Calculated properties

* polycrystalline CsCl-type RhAl wire with 1 nm of insulating liner, trench twice as deep as wide, 295 K, diffuse walls, grain length three times the conductor's width: PBEsol + a Boltzmann-Landauer line model (remark: not checked against measurements; some of the line model's inputs missed their lab checks; the grain boundaries' resistance may not be converged) linear resistance (R per unit length) of the line in a 12 nm wide trench 1330 Ω/μm
* gaseous W(CO)5(N2), name: pentacarbonyl(dinitrogen)tungsten: B2GP-PLYP-D3(BJ)//ωB97X-D3(BJ) (remark: not checked against measurements) first vertical ionization energy 8.37 eV, adiabatic ionization potential 8.31 eV, E(neutral) − E(anion) with both at the neutral equilibrium geometry 0.40 eV, adiabatic EA with the anion optimized to a complex of weakly interacting fragments 1.10 eV, anion VDE (anion is a weakly bound complex of fragments) 2.33 eV
* monoclinic Ga2O3, Fe(Ga), charge 0, spin 5/2, on the Ga site with 6 O at a mean 2.00 Å, about Cs symmetry, nucleus: Ga with 4 O at 1.83 to 1.86 Å, 3.34 Å from the atom with the most spin, mean of 2 alike: r2SCAN on HSE06 geometries (remark: the isotropic part lacks core polarization; in a test radical the isotropic part was over 25% off the all-electron value) gallium-69 contact hyperfine constant 5.17 MHz, ⁶⁹Ga anisotropic hyperfine parameter b (A∥ = a + 2b) 0.75 MHz
* InGaZnO4 (amorphous, 6.9 surface OH per nm²), surface O atom (bonded to H and Zn, and to Si of the adsorbate; donating an H bond to Cl; 0.4 Å above the adsorbate-free surface's top heavy atom) beside reacted SiMe3Cl (split into C3H9Si (on O) and Cl (on In)), coverage 0.86 × 10¹⁴ cm⁻²: PBEsol ΔSCF on r2SCAN+rVV10 geometries (remark: its lab check passed, but had no case like this; one small patch, and a learned potential made the glass; the surface is metastable, as it has a lower form; other products may be lower) EB(O 1s) (adsorbate-free surface E_vac = 0, calibrated to one experimental line) 537.51 eV, O 1s BE shift from the substrate signal 2.87 eV
* gas-phase dissociative attachment (e + Mo(SiH3)F5 → SiH3⁻ + MoF5): r2SCAN-D4//ωB97X-D3(BJ) (remark: not checked against measurements) thermochemical threshold at 0 K -0.23 eV
* clean Cu(110), recoil ejection of Cu from the surface, kick 25° from the outward normal at a random open azimuth to the Cu atom, which has 7 Cu-Cu bonds to the surface and is outermost, 0.72 nm² cell at 0 K, one trajectory after a recoil of 6.516 eV: r2SCAN molecular dynamics Cu rise (t = 130.84 fs) 3.52 angstrom, Cu rise (t = 167.59 fs) 4.00 angstrom
* clean Ru(0001), Si atom (in ClSi; bonded to Cl, and to 3 Ru of the surface) of reacted SiH3Cl (split into ClSi (on Ru) and 3 × H (on Ru)), coverage 0.99 × 10¹⁴ cm⁻²: RPBE ΔSCF on r2SCAN+rVV10 geometries (remark: its lab check passed, but had no case like this; other products may be lower) Si 2p3/2 binding energy (referenced to the Fermi level, calibrated to one measured line) 99.79 eV
* Ti at the coincidence interface of Ru(0001) with Ti-terminated TiN(111), A = 1.01 nm² per solute, coincidence lattice of 16:13 surface meshes, azimuthal rotation 13.9°, TiN strained by 0.3% and 0.3%: r²SCAN (remark: this method missed its lab check; an idealized interface, with no sites tried inside the TiN; the conductor would break within itself first) Rice-Wang strengthening energy per solute atom (positive = strengthening, negative = embrittling), solute remaining on the TiN surface 1.80 eV, solute-induced change in the work of separation per unit area, with the solute left on the TiN fracture surface 0.28 J m⁻²